Calculated properties

Crystal  Symmetry  System  Functional  Remark  Result
monoclinic hafnia  No. 14  pair made of N incorporated on the O sublattice and Sr incorporated on the Hf sublattice  DFT-HSE06  the host may rearrange around N_O–Sr_Hf(+4); N_O–Sr_Hf(+4) may not be converged  net spin moment (charge +4) 1 μB
monoclinic zirconium dioxide  No. 14  pair made of Si incorporated on the Zr sublattice and Ti incorporated on the Zr sublattice  DFT-HSE06  some electrons of Si_Zr–Ti_Zr(-3) may be the host's own; another spin is within 0.1 eV  net spin moment (charge -3) 1 μB